Computed values

| Compound | Symmetry | Case | Method | Smallest nearest-neighbour separation between sulfur atoms [Å] | Minimum S–Al nearest-neighbor distance [Å] | Minimum S–Ru nearest-neighbor distance [Å] | Smallest nearest-neighbour separation between aluminum atoms [Å] | Minimum Al–Ru nearest-neighbor distance [Å] | Smallest nearest-neighbour separation between ruthenium atoms [Å] |
|---|---|---|---|---|---|---|---|---|---|
| ruthenium aluminide | Pm-3m | randomly distributed substitutional S on Al sites, 11.8 defects per 100 lattice sites, i.e. 24% of the Al sublattice | GGA-PBEsol | 2.98 | 2.71 | 2.24 | 2.76 | 2.44 | 2.74 |